Computed values

| Formula | Space group | Theory | Maximum ρλ over the transport axes [×10⁻¹⁶ Ω m²] |
|---|---|---|---|
| Au₃PtSc₄ | Pmmm, orthorhombic | DFT-r2SCAN | 11.5 |